Simulation summary

tetragonal Al$_{2}$PtRu (space group P4/mmm) was studied in RPA@r2SCAN, where its energy of formation equals -0.96 eV/atom.
Within DFT-LDA, rhombohedral As$_{2}$AuK$_{5}$ (space group R$\bar{3}$m) (remark: doubtful: it includes the strain energy of another functional's geometry) is found to have an energy of formation of -0.50 eV/atom.